DFT results

## CaAl4 (space group I4/mmm), (100) surface, 8.6 Å film
HISS results
remark: doubtful
average DOS within approximately ±0.2 eV of the Fermi level: 0.311 states/eV per atom

## monoclinic Pt5Ta (space group C2/m, no. 12), (110)-oriented surface, t_film = 14.1 Å
mBEEF results
average DOS within approximately ±0.2 eV of the Fermi level: 0.641 states/eV per atom

## orthorhombic VW (space group Cmmm, no. 65), (100)-oriented surface, t_film = 13.8 Å
r²SCAN+D3(BJ)-ATM results
average DOS within approximately ±0.2 eV of the Fermi level: 0.873 states/eV per atom
spin polarisation in the vicinity of the Fermi level: 26.15 %
highest spin magnetic moment among all atomic sites: 1.828 μB

## rhombohedral Ni7Ta6 (space group R-3m, no. 166), (10-11)-oriented surface, t_film = 4.1 Å
r²SCAN+rVV10 results
average DOS within approximately ±0.2 eV of the Fermi level: 1.117 states/eV per atom

## tetragonal NbTi2Zn (space group I4/mmm, no. 139), (100)-oriented surface, t_film = 3.9 Å
LDA (VWN) results
average DOS within approximately ±0.2 eV of the Fermi level: 1.367 states/eV per atom

## tetragonal Cu4NiPt4 (space group I4/mmm, no. 139), (001)-oriented surface, t_film = 7.3 Å
DFT-PBEsol results
average DOS within approximately ±0.2 eV of the Fermi level: 1.070 states/eV per atom

## monoclinic MoNb8V2 (space group C2/m, no. 12), (100)-oriented surface, t_film = 15.1 Å
DFT-PBEsol results
average DOS within approximately ±0.2 eV of the Fermi level: 1.317 states/eV per atom

## hexagonal Au3Mn (space group P6_3/mmc, no. 194)
LDA (VWN) results
remark: not the ground state
average DOS within approximately ±0.2 eV of the Fermi level: 0.517 states/eV per atom
spin polarisation in the vicinity of the Fermi level: -36.36 %
highest spin magnetic moment among all atomic sites: 3.990 μB

## trigonal Al2EuGe2 (space group P-3m1, no. 164), (11-20)-oriented surface, t_film = 6.3 Å
DFT-PBEsol results
average DOS within approximately ±0.2 eV of the Fermi level: 1.084 states/eV per atom
spin polarisation in the vicinity of the Fermi level: 77.03 %
highest spin magnetic moment among all atomic sites: 6.819 μB

## Fe3Ge (space group Pm-3m), (311) surface, 4.3 Å film
DFT-r2SCAN results
remark: doubtful: the cells may differ in a second way, such as a distortion that only some of them made, so their differences needn't come from the stated change
average DOS within approximately ±0.2 eV of the Fermi level: 0.581 states/eV per atom
spin polarisation in the vicinity of the Fermi level: -42.15 %
highest spin magnetic moment among all atomic sites: 2.977 μB

## Ga2Pt2Zn, (100) slab, about 14 Å thick, orientation given in the ordered crystal's axes, with tin in place of the outermost gallium
DFT-PBEsol results
average DOS within approximately ±0.2 eV of the Fermi level: 0.288 states/eV per atom

## BaMg3 (space group Fm-3m)
r²SCAN+SOC results
average DOS within approximately ±0.2 eV of the Fermi level: 0.739 states/eV per atom